First-principles data

Pt1 S3 Se1 Sn1 [Cm]; r2SCAN+D3(BJ); lattice constant a: 13.16 Å; lattice constant b: 3.634 Å; lattice constant c: 6.287 Å